Computed values

an adatom of Cr on free-standing monolayer 1T-HfS2 / r2SCAN+rVV10 with spin–orbit coupling (remark: depends on the cell's size; such values missed their lab check) / (-/2-) CTL above the VBM: 2.04 eV / (-/2-) CTL below the CBM: -0.48 eV / defect level ε(-1/-2) with respect to the vacuum level: -4.60 eV
Ag interstitial in a-La2Si2O7, q = +2, midgap Fermi level, mean over the most stable site in each supercell / HSE06 on r2SCAN geometries (remark: not checked against measurements; a learned potential made the glass; the glass settled further in some cells) / E_sol (ref. free Ag atom): 0.74 eV
anatase cell of 24 TiO2 units in which yttrium replaces 2 of the titanium atoms and 1 oxygen atom is missing, most stable configuration found, fully relaxed, Pm symmetry, ideal anatase axes, a ≤ b / r2SCAN+rVV10 (remark: this method missed its lab check; the cell is polar, so this may be a frozen ferroelectric's response) / soft-mode frequency along the a axis: 244 cm⁻¹ / soft-mode frequency along the b axis: 250 cm⁻¹ / c-axis soft-mode frequency: 309 cm⁻¹ / ratio of the soft-mode dielectric strength to the ionic permittivity along a: 0.39 / soft-mode fraction of the ionic dielectric tensor component ε_ion,bb: 0.39 / fractional soft-mode contribution to ε_ion along c: 0.11
[Au(SO4)2]³⁻ in aqueous solution, linear, singlet, ligand bound by 2 sulfuryl O; ligand, in any protonation state: sulfate / ωB97M-V/SMD//B3LYP-D4 with no outer waters / HOMO energy: -9.097 eV / LUMO energy level (E_LUMO, potentially a diffuse state): 0.947 eV / solvation free energy (continuum model): -1560.3 kJ/mol / μ (center-of-mass origin): 0.66 D
near-interface O vacancy in a-SiO2/β-Ga2O3(-201), depth 1.0 Å in β-Ga2O3 (from interface 1) / HISS (remark: one site in one model; a metastable level in HSE06; the same calculation in HSE06 missed its lab check) / defect transition energy (+1/0) measured upward from the top of the β-Ga2O3 valence band: 2.97 eV
amorphous In-Ga-Zn oxide (In:Ga:Zn = 2:3:1), O atom (bonded to 2 Ga and 1 Zn at 1.83 to 2.09 Å), defect-free, quenched sample 7 / r2SCAN with semicore states (remark: such values missed their lab check; a learned potential made the glass) / ¹⁷O quadrupolar coupling constant C_Q: 5.15 MHz
NiF2* dissociation to NiF* and F* on NiSi(010) with mixed Ni/Si termination (indexed with b < a < c) / harmonic transition-state theory on RPBE//rev-vdW-DF2 / log10 of the rate constant of the forward reaction in s⁻¹ at 200 °C: 11.9 / log10 of the rate constant of the forward reaction in s⁻¹ at 300 °C: 12.0 / log10 of the rate constant of the forward reaction in s⁻¹ at 400 °C: 12.1 / log10 of the reverse rate constant in s⁻¹ at 300 °C, per site at unit coverages: -1.1
β-gallium sesquioxide, oxygen-hafnium pair (O(i)–Hf(Ga)), ground-state structure at each charge state q / HSE (remark: the pair may not be bound; not checked against measurements) / relaxation volume for q = +2, E_F at the VBM: 15.7 Å³ / relaxation volume (charge state +2, electron reservoir at the CBM): 30.5 Å³
slab model of the tetragonal HfO2 (101) surface (P42/nmc, free-standing, 6 cation layers), indexed on a 3.6 × 3.6 × 5.2 Å cell, with 2 H2O taken up on each face, doped with 1 Al for Hf and 1 interstitial H per 45 Å² cell, dopants in the middle layers / r2SCAN on r2SCAN+rVV10 geometries (remark: not checked against measurements; the doped film is only metastable; sensitive to the arrangement of H; its sign can depend on which middle layer the dopants took) / doping-induced change in the vacuum-level step (face with the higher undoped vacuum level minus face with the lower): 0.20 eV
bond-breaking step RuCl2(CO)3* → RuCl(CO)3* + chlorine adatom on ruthenium (0001) with a preadsorbed NH density of 7.9 nm⁻², in-plane cell area 1.02 nm² / rev-vdW-DF2 (remark: this method missed its lab check on clean surfaces' barriers; the layer rearranges into a higher form than its reference, and a lower one may exist; the barrier may be too high, as the path starts above the reactants' lowest state) / E_a from the adsorbed reactant: 0.71 eV
Ni(CH3CH(CH3)NC(CH3)NC(CH3)CH3)(iPr-amd) adsorbed on Al-terminated NiAl(100), iPr-amd: N,N'-diisopropylacetamidinate / r2SCAN+rVV10//rev-vdW-DF2 (remark: the same calculation in rev-vdW-DF2 missed its lab check) / reaction energy to form it from solid nickel and gaseous CH4, NH3 and H2: 11.43 eV
cubic boron monoarsenide (F-43m, no. 216), hafnium-on-boron substitution, q = -1, Hf relaxed into a vacancy–Hf_i-like complex, phonon–electron scattering omitted, n_def = 1 × 10^20 cm^-3 / HSE06 (partly with r2SCAN force constants) + T-matrix and Boltzmann transport (remark: the same calculation in r2SCAN missed its lab check on dopants that give free carriers; may not be converged in the phonon mesh; rough, as its electronic state depends on the k-points; rough, as a distortion around the defect is nearly unstable) / lattice thermal conductivity at 300 K with defect scattering from the mass difference only: 127 W m-1 K-1 / phonon thermal conductivity at 300 K with defect-induced force-constant changes but no mass difference: 58.6 W m-1 K-1
surface-bound NO on aluminum-terminated Ni2Al3(10-11) / detailed balance with unit sticking on optB88-vdW//rev-vdW-DF2 (remark: the same calculation in rev-vdW-DF2 missed its lab check on binding energies) / lg(k_des/s⁻¹) at T = 200 °C: -28.2 / lg(k_des/s⁻¹) at T = 300 °C: -20.3 / lg(k_des/s⁻¹) at T = 400 °C: -14.7
cubic Y2O3 (Ia-3), Cu on Y's site, charge +2, spin 1, on the Y site with 6 O at a mean 2.28 Å, about C1 symmetry, nucleus: Y with 6 O at 2.18 to 2.36 Å, 2.27 Å from the atom with the most spin / DD-PBE0 on HSE06 geometries (remark: a lower, rearranged state exists) / local spin population from Voronoi analysis: -0.011 electrons
terbium-doped tetragonal Hf0.5Zr0.5O2 (space group P42/nmc) with Tb on 18.8% of its cation sites and compensating vacancies on 4.69% of its O sites, σ = 0, single SQS configuration, Hf13Zr13Tb6O61 / DFT-LDA (remark: the same calculation in r2SCAN+rVV10 missed its lab check; the tetragonal cell is distorted, and is tetragonal only on average; nearer to cubic than to tetragonal) / direction-averaged clamped-strain static permittivity: 28.6 / minimum principal value of the static relative permittivity tensor at fixed strain: 26.1 / intermediate principal low-frequency dielectric constant at constant strain, ionic plus electronic: 27.7 / ε_max^S (static, largest principal value): 32.0
alpha-aluminum(III) oxide (R-3c, no. 167), interstitial silver, spin magnetic moments of 1 and 0 μB in charge states +2 and +1, respectively / HISS (remark: the same atoms are lower as another defect; such values missed their lab check) / vertical transition energy for radiative electron capture, initial charge state +2: 5.50 eV / vertical absorption energy for exciting an electron from the defect at charge +1 to the conduction band: 8.36 eV / vertical emission energy for radiative hole capture at charge state +1: 1.09 eV / vertical hole photoionization energy of the defect in charge state +2: 3.95 eV
pristine W(110), F atom (in F3W; bonded to W, and to W of the surface; one of 2 alike) of the adsorbed product of the step WF4* → WF3* + F* (earlier: WF6 dissociates at its bond to F, then the fragment gives F to the face), surface concentration Γ = 0.88 nm⁻² / r2SCAN+rVV10 (remark: the product may have lower forms) / F-W bond distance: 2.01 angstrom / length of the F-W bond to the substrate: 2.14 angstrom / height relative to the topmost heavy atom of the surface before adsorption: 2.2 angstrom
a-Ga-Zn-O (cation ratio Ga:Zn = 5:1), Ga atom (bonded to 5 O at 1.83 to 2.19 Å), defect-free quenched configuration #4 / r2SCAN with semicore states (remark: such values missed their lab check; a learned potential made the glass) / gallium-71 quadrupolar coupling C_Q: 21.4 MHz
hexagonal Co (cobalt metal) (P6_3/mmc, no. 194), S trapped at a vacancy, ferromagnetic state, vacancies in thermal equilibrium, H2S and H2 partial pressures both 1 bar, provided no compound forms / RPBE (remark: not checked against measurements) / log10 of the sulfur solubility (atoms per host atom) at 100 °C: -15.4 / log10 of the sulfur solubility (atoms per host atom) at 400 °C: -8.9 / log10 of the sulfur solubility (atoms per host atom) at 800 °C: -5.8
cubic TiC (titanium(IV) carbide) (Fm-3m, no. 225), interstitial oxygen, lowest-energy site, O kicks out C and occupies its site, O coordinated by 6 Ti and 1 C, host C displaced off-lattice, O referenced to gas-phase O2 / r2SCAN+rVV10 on rescaled r2SCAN geometries (remark: not checked against measurements) / solution energy E_sol excluding zero-point energy: -1.22 eV / dissolution energy with r2SCAN zero-point correction: -1.19 eV
IrAl (Pm-3m), Br migration by the interstitial mechanism, under 1 bar each of HBr and H2, as if the solution stayed dilute and no compound formed / r2SCAN+rVV10 + harmonic transition-state theory on rescaled r2SCAN geometries and vibrations (remark: not checked against measurements; the real crystal is probably full of vacancies, unlike this ideal one; the small cell strains the interstitial, raising its energy; the small cell strains the saddle, raising its energy) / log₁₀[Φ/(atoms m⁻¹ s⁻¹)] at 100 °C: -153.9 / log₁₀[Φ/(atoms m⁻¹ s⁻¹)] at 400 °C: -77.8 / log₁₀[Φ/(atoms m⁻¹ s⁻¹)] at 800 °C: -42.4
monoclinic Al7 B1 N8 (Cm, no. 8), gold-on-aluminum substitution, ordered alloy, Wyckoff position 4b, coordinated by 4 N at an average distance of 1.90 Å / r2SCAN with HSE06 band edges (remark: spin-orbit coupling matters here, and is left out; less sure for a partly filled d or f shell; a charge may not be stable; the host's gap may be too narrow) / (0/-) CTL above the VBM: 2.41 eV / (0/-) CTL below the CBM: 2.68 eV / (-/2-) CTL above the VBM: 2.57 eV / (-/2-) CTL below the CBM: 2.51 eV
ordered Hf0.5Zr0.5O2 (P2_1, no. 4), silver-on-zirconium substitution, ordered alloy, under the most favorable growth conditions for the defect, Δμ_Ag = 0 eV and Δμ_Zr = -9.04 eV relative to the elemental phases / r2SCAN with HSE06 band edges (remark: not checked against measurements) / formation energy (charge +1, Fermi level at VBM): 2.87 eV / formation energy (charge 0, Fermi level at VBM): 3.85 eV / formation energy (charge -1, Fermi level at VBM): 5.17 eV / formation energy (charge -2, Fermi level at VBM): 7.15 eV / formation energy (charge -3, Fermi level at VBM): 10.09 eV / ΔH_f (E_F = E_VBM + E_g/2): 1.44 eV
gaseous Ti(OiPr)4, name: tetraisopropoxotitanium (TTIP) / G0W0@ωB97X-D3(BJ)//ωB97X-D3(BJ) (remark: not checked against measurements) / BE of occupied level 13 (levels counted from the highest, degeneracies grouped): 14.6 eV / BE of occupied level 14 (levels counted from the highest, degeneracies grouped): 15.3 eV / BE of occupied level 15 (levels counted from the highest, degeneracies grouped): 16.0 eV / BE of occupied level 16 (levels counted from the highest, degeneracies grouped): 16.2 eV / BE of occupied level 17 (levels counted from the highest, degeneracies grouped): 19.1 eV / BE of occupied level 18 (levels counted from the highest, degeneracies grouped): 22.4 eV
hexagonal AlN (aluminium nitride) (P6_3mc, no. 186), Cr on Al's site at the threading screw (c-type) dislocation, Burgers vector b = [0001], ξ ∥ [0001], most stable core structure found, defect spacing of 10.0 Å along the dislocation line / r²SCAN (remark: this method missed its lab check in Si) / dislocation binding energy with the Fermi level at the middle of the band gap, positive if attractive, defect charge 0 in the bulk and -1 at the dislocation core: 2.18 eV / E_b to the dislocation (q = +1, E_b > 0 attractive): 1.44 eV / E_b to the dislocation (q = 0, E_b > 0 attractive): 2.04 eV / E_b to the dislocation (q = -1, E_b > 0 attractive): 3.00 eV / E_b to the dislocation (q = -2, E_b > 0 attractive): 4.28 eV
reaction TiI4* → TiI3* + I* on Al-terminated γ-TiAl(110) precovered with 3.7 CH3CH(CH2)CH3 per nm², in-plane cell area 1.37 nm² / rev-vdW-DF2 (remark: the surface itself rearranges; the layer rearranges into a higher form than its reference, and a lower one may exist; may include a further rebuilding of the surface; DFT didn't follow the whole path) / titanium-iodine distance in the activated complex (bond being broken): 3.55 angstrom / ν‡ (magnitude of the imaginary frequency, fixed slab): 17 cm⁻¹ / net charge on the adsorbate at the saddle point (Bader partitioning): -1.15 e / ΔE_ZPE‡ for the forward reaction: -0.01 eV
a-In–Ga–Zn–O with cation ratio In:Ga:Zn = 2:1:3, O atom (bonded to 1 In, 1 Ga and 2 Zn; 2.84 Å from the defect) at an O vacancy holding one H (charge +1; as H on metal; the missing O was bonded to 2 In, 1 Ga and 1 Zn; nearest metals Ga at 1.7 Å, In at 2.2 Å, In at 2.5 Å, Zn at 2.5 Å and Ga at 3.2 Å) / LAK on r2SCAN geometries (remark: such values missed their lab check; a learned potential made the glass; the sign means little, as η is near 1) / ¹⁷O quadrupolar coupling constant C_Q: -1.92 MHz
the gas-phase reaction Cr(PF3)5 → Cr(PF3)4 + PF3 / PBE0-D3(BJ) (remark: this method missed its lab check) / ΔrS(298 K, 1 bar): 184 J/(mol K)
a-In–Ga–Zn–O with cation ratio In:Ga:Zn = 5:1:3, O atom (of a hydroxyl; neighbours Zn at 2.10 Å (which has 5 O), In at 2.16 Å (6 O), In at 2.23 Å (5 O); H at 0.977 Å; 0.98 Å from the defect) at interstitial H (charge +1; as a hydroxyl; nearest metals Zn at 2.4 Å, Zn at 2.5 Å, Zn at 2.5 Å, In at 2.6 Å and In at 2.7 Å) / r2SCAN with a full core hole (remark: such values missed their lab check; a learned potential made the glass; the structure isn't a minimum in HSE06; includes a lasting rearrangement of the glass) / shift in the O K-edge absorption threshold with respect to the same atom without the defect: 1.81 eV / O K-edge absorption centroid shift relative to the same atom without the defect: 0.86 eV
amorphous phase of InGaZnO4 (270 K/ps quench), O atom (bonded to 1 In, 1 Ga and 1 Zn; 3.67 Å from the defect) at interstitial H (charge +1; as a hydroxyl; nearest metals Zn at 2.3 Å, Zn at 2.5 Å, Ga at 2.7 Å, Ga at 3.0 Å and In at 3.0 Å) / r²SCAN (remark: not checked against measurements; a learned potential made the glass; without the cell's charged background, about 0.2 eV higher per unit of positive charge; with the core hole its sign may differ) / initial-state O 1s core-level shift (CLS) from the mean O binding energy in the defect-free film: -0.07 eV / initial-state ΔBE(O 1s) vs. the same atom without the defect: 0.18 eV
Ga vacancy holding 2 added H near the Al2SiO5-on-GaN(0001) interface, distance from interface 1 3.5 Å, within GaN, (0001) Ga-face in contact with Al2SiO5 / HSE (remark: one site in one model; not checked against measurements) / binding energy (positive if bound) relative to 2 separate atoms of interstitial H 5.1 Å into the GaN (Fermi level at the CBM of GaN): 6.61 eV
prereaction complex for gas-phase formation of Ti(CH3)(OOH)Cl2 and HCl from Ti(CH3)Cl3 and H2O2 by protonolysis, singlet state / ωB97X-D3(BJ) / r_Ti–Cl (bond cleaved in the reaction): 2.23 angstrom / MBO of the Ti–Cl bond that breaks in the reaction: 0.98 / r_H–O (bond cleaved in the reaction): 0.98 angstrom / MBO of the H–O bond that breaks in the reaction: 0.93 / Ti-O bond distance (bond that forms during the reaction): 2.29 angstrom / titanium-oxygen bond order from Mayer analysis for the bond that the reaction forms: 0.32